At the DFT (r2SCAN) level, FeP2O6 [I-42m] shows a formation energy of -2.09 eV per atom.
According to DFT (r2SCAN), GeSiC2 [I-42d] has a formation energy of 0.03 eV per atom.
At the DFT (r2SCAN) level, BaSc2OF6 [Amm2] shows a formation energy of -4.17 eV per atom.
According to DFT (r2SCAN), RaIrF6 [R-3] has a formation energy of -2.71 eV per atom.
At the r2SCAN+U level, LiMgVF7 [C2] shows a formation energy of -3.29 eV per atom.
According to DFT-PBE, Ho2O2BrCl [Pmma] has a formation energy of -3.01 eV per atom.
According to DFT (r2SCAN), Ti7O10 [C2/m] has a formation energy of -3.10 eV per atom.
According to DFT (r2SCAN), SrZnSn [P63/mmc] has a formation energy of -0.60 eV per atom.